N12 predicts that cubic Ba$_2$TiSnO$_6$ (space group Fm-3m) (remark: doubtful: the cell and its end members may not have kept one structure) has an E$_{mix}$ (ref. BaSnO$_3$ and BaTiO$_3$, both Pm-3m) of -7.760 meV/atom.